DFT results

## gas-phase formation of Ta(CH₃O)₂(NH₂)₃ and CH₃OH from Ta(CH₃O)₃(NH₂)₂ and NH₃ by protonolysis
transition-state theory with Eckart tunneling on PW6B95-D3(BJ)//ωB97X-D3(BJ) results
remark: the same calculation in ωB97M-V missed its lab check on rates
log10 of the rate constant in cm³ molecule⁻¹ s⁻¹ (100 °C, high-pressure limit): -20.3
log10 of the rate constant in cm³ molecule⁻¹ s⁻¹ (200 °C, high-pressure limit): -18.8
log10 of the rate constant in cm³ molecule⁻¹ s⁻¹ (300 °C, high-pressure limit): -17.8
log10 of the rate constant in cm³ molecule⁻¹ s⁻¹ (400 °C, high-pressure limit): -17.1

## gas-phase formation of SiF₃CH₃ and CH₄ from SiF₂(CH₃)₂ and HF by protonolysis
transition-state theory with Eckart tunneling on PBE0-D3(BJ)//ωB97X-D3(BJ) results
remark: the same calculation in ωB97M-V missed its lab check on rates
log10 of the rate constant in cm³ molecule⁻¹ s⁻¹ (100 °C, high-pressure limit): -31.3
log10 of the rate constant in cm³ molecule⁻¹ s⁻¹ (200 °C, high-pressure limit): -27.5
log10 of the rate constant in cm³ molecule⁻¹ s⁻¹ (300 °C, high-pressure limit): -25.0
log10 of the rate constant in cm³ molecule⁻¹ s⁻¹ (400 °C, high-pressure limit): -23.2

## gas-phase ligand exchange SiCl(CH3)3 + SiCl(CH3)3 → SiCl2(CH3)2 + Si(CH3)4
transition-state theory with Eckart tunneling on PBE0-D3(BJ)//ωB97X-D3(BJ) results
remark: not checked against measurements; one step's saddle wasn't found in DFT
log10 of the rate constant in cm³ molecule⁻¹ s⁻¹ (100 °C, high-pressure limit): -46.0
log10 of the rate constant in cm³ molecule⁻¹ s⁻¹ (200 °C, high-pressure limit): -39.5
log10 of the rate constant in cm³ molecule⁻¹ s⁻¹ (300 °C, high-pressure limit): -35.3
log10 of the rate constant in cm³ molecule⁻¹ s⁻¹ (400 °C, high-pressure limit): -32.3

## gas-phase formation of Si(NH₂)₄ and HF from SiF(NH₂)₃ and NH₃ by protonolysis
transition-state theory with Eckart tunneling on r²SCAN-D4//ωB97X-D3(BJ) results
remark: the same calculation in ωB97M-V missed its lab check on rates; part of the path wasn't followed, so the barrier may be higher
log10 of the rate constant in cm³ molecule⁻¹ s⁻¹ (100 °C, high-pressure limit): -27.3
log10 of the rate constant in cm³ molecule⁻¹ s⁻¹ (200 °C, high-pressure limit): -24.6
log10 of the rate constant in cm³ molecule⁻¹ s⁻¹ (300 °C, high-pressure limit): -22.8
log10 of the rate constant in cm³ molecule⁻¹ s⁻¹ (400 °C, high-pressure limit): -21.5

## gas-phase formation of Ni(PH₂)Cl and HCl from NiCl₂ and PH₃ by protonolysis
transition-state theory with Eckart tunneling on ωB97M-V//ωB97X-D3(BJ) results
remark: this method missed its lab check on rates
log10 of the rate constant in cm³ molecule⁻¹ s⁻¹ (100 °C, high-pressure limit): -23.8
log10 of the rate constant in cm³ molecule⁻¹ s⁻¹ (200 °C, high-pressure limit): -21.3
log10 of the rate constant in cm³ molecule⁻¹ s⁻¹ (300 °C, high-pressure limit): -19.6
log10 of the rate constant in cm³ molecule⁻¹ s⁻¹ (400 °C, high-pressure limit): -18.4

## gas-phase abstraction by OH from the copper aminoalkoxide Cu(dmap)2, yielding Cu(CH₃N(CH₂)CH₂CH(CH₃)O)(dmap) and H₂O, dmap: 1-dimethylamino-2-propoxide
transition-state theory with Eckart tunneling on PW6B95-D3(BJ)//ωB97X-D3(BJ) results
remark: not checked against measurements; spin-contaminated; overstated, as the saddle lies below the reactants
log10 of the rate constant in cm³ molecule⁻¹ s⁻¹ (100 °C, high-pressure limit): -10.8
log10 of the rate constant in cm³ molecule⁻¹ s⁻¹ (200 °C, high-pressure limit): -11.5
log10 of the rate constant in cm³ molecule⁻¹ s⁻¹ (300 °C, high-pressure limit): -11.9
log10 of the rate constant in cm³ molecule⁻¹ s⁻¹ (400 °C, high-pressure limit): -12.2

## the gas-phase protolysis Ni(CH2CHCH2)Cp + (CH3)2NNH2 → Ni(CH3N(CH3)NH)Cp + CH3CHCH2
transition-state theory with Eckart tunneling on ωB97M-V//ωB97X-D3(BJ) results
remark: this method missed its lab check on rates
log10 of the rate constant in cm³ molecule⁻¹ s⁻¹ (100 °C, high-pressure limit): -26.1
log10 of the rate constant in cm³ molecule⁻¹ s⁻¹ (200 °C, high-pressure limit): -24.1
log10 of the rate constant in cm³ molecule⁻¹ s⁻¹ (300 °C, high-pressure limit): -22.7
log10 of the rate constant in cm³ molecule⁻¹ s⁻¹ (400 °C, high-pressure limit): -21.6

## vapor-phase protolysis AlH(CH₃)₂ + (CH₃)₂NNH₂ -> AlH(CH₃N(CH₃)NH)(CH₃) + CH₄
transition-state theory with Eckart tunneling on PBE0-D3(BJ)//ωB97X-D3(BJ) results
remark: the same calculation in ωB97M-V missed its lab check on rates
log10 of the rate constant in cm³ molecule⁻¹ s⁻¹ (100 °C, high-pressure limit): -16.0
log10 of the rate constant in cm³ molecule⁻¹ s⁻¹ (200 °C, high-pressure limit): -15.9
log10 of the rate constant in cm³ molecule⁻¹ s⁻¹ (300 °C, high-pressure limit): -15.7
log10 of the rate constant in cm³ molecule⁻¹ s⁻¹ (400 °C, high-pressure limit): -15.6

## gas-phase formation of WBrF₅ and HF from WF₆ and HBr by protonolysis
transition-state theory with Eckart tunneling on PBE0-D3(BJ)//ωB97X-D3(BJ) results
remark: the same calculation in ωB97M-V missed its lab check on rates; part of the path wasn't followed, so the barrier may be higher
log10 of the rate constant in cm³ molecule⁻¹ s⁻¹ (100 °C, high-pressure limit): -27.4
log10 of the rate constant in cm³ molecule⁻¹ s⁻¹ (200 °C, high-pressure limit): -24.3
log10 of the rate constant in cm³ molecule⁻¹ s⁻¹ (300 °C, high-pressure limit): -22.2
log10 of the rate constant in cm³ molecule⁻¹ s⁻¹ (400 °C, high-pressure limit): -20.8

## gas-phase formation of Ir(OOH)Cl₂ and HCl from IrCl₃ and H₂O₂ by protonolysis
transition-state theory with Eckart tunneling on ωB97M-V//ωB97X-D3(BJ) results
remark: this method missed its lab check on rates; overstated, as the saddle lies below the reactants; strong spin-orbit coupling is left out
log10 of the rate constant in cm³ molecule⁻¹ s⁻¹ (100 °C, high-pressure limit): -11.5
log10 of the rate constant in cm³ molecule⁻¹ s⁻¹ (200 °C, high-pressure limit): -11.9
log10 of the rate constant in cm³ molecule⁻¹ s⁻¹ (300 °C, high-pressure limit): -12.2
log10 of the rate constant in cm³ molecule⁻¹ s⁻¹ (400 °C, high-pressure limit): -12.5

## gas-phase protolysis Ru(MeCp)2 + HI → Ru(MeCp)I + MeCpH, MeCpH: 1-methylcyclopentadiene
transition-state theory with Eckart tunneling on PBE0-D3(BJ)//ωB97X-D3(BJ) results
remark: the same calculation in ωB97M-V missed its lab check on rates
log10 of the rate constant in cm³ molecule⁻¹ s⁻¹ (100 °C, high-pressure limit): -28.9
log10 of the rate constant in cm³ molecule⁻¹ s⁻¹ (200 °C, high-pressure limit): -24.3
log10 of the rate constant in cm³ molecule⁻¹ s⁻¹ (300 °C, high-pressure limit): -22.2
log10 of the rate constant in cm³ molecule⁻¹ s⁻¹ (400 °C, high-pressure limit): -20.8

## gas-phase protolysis MoH2Cp2 + CH3CH2OH → MoH(CH3CH2O)Cp2 + H2
transition-state theory with Eckart tunneling on ωB97M-V//ωB97X-D3(BJ) results
remark: this method missed its lab check on rates
log10 of the rate constant in cm³ molecule⁻¹ s⁻¹ (100 °C, high-pressure limit): -46.0
log10 of the rate constant in cm³ molecule⁻¹ s⁻¹ (200 °C, high-pressure limit): -39.5
log10 of the rate constant in cm³ molecule⁻¹ s⁻¹ (300 °C, high-pressure limit): -35.1
log10 of the rate constant in cm³ molecule⁻¹ s⁻¹ (400 °C, high-pressure limit): -32.0